formula & space group & system & method & kinetic energy of the primary knock-on atom at 39.76 fs [eV] & kinetic energy of the primary knock-on atom at 57.42 fs [eV] & kinetic energy of the primary knock-on atom at 87.62 fs [eV] & kinetic energy of the primary knock-on atom at 131.04 fs [eV] & kinetic energy of the primary knock-on atom at 193.65 fs [eV] & kinetic energy of the primary knock-on atom at 292.79 fs [eV] \\
\hline
InP & No. 216 & knocked-on phosphorus atom, 144-atom simulation box at 0 K, individual trajectory at recoil energy 15.7 eV, 4 bonded In neighbours, impulse along [-0.08 -1 -0.75] at 33° to the direction towards one of them, P atom 4.1 Å forward along the recoil axis and 0.7 Å off it & r2SCAN molecular dynamics & 6.06 & 1.98 & 0.50 & 0.11 & 0.24 & 0.40 \\